Computed values

Compound  Space group  Functional  E_f [eV/atom]
NaTaSe₂  P-6m2  SCAN  -0.99
CsHg₂  Imma  DFT-PBEsol  -0.25
ZnSc₂SeS₃  Cm  DFT (r2SCAN)  -1.57
HfIrCu  Cmcm  rev-vdW-DF2  -0.66
La₂CuPtAu₂Ge₄  C222  hybrid DFT (HSE06)  -0.74
CaAuAg  Imma  DFT-PBEsol  -0.47
HfSnS₃Te  P3m1  rVV10  -0.92
TaSi₂C₃  P3m1  TM  -0.04
SrMnRhAs2  F222  DFT (r2SCAN)  -0.85
In₆Sb₃Te₂Se  C2/m  GAM  0.03
Ga₂ZnGeN₄  I-4  r2SCAN+D3(BJ)-ATM  -0.51
TaW₂MoSi₈  Cmmm  hybrid DFT (HSE06)  -0.43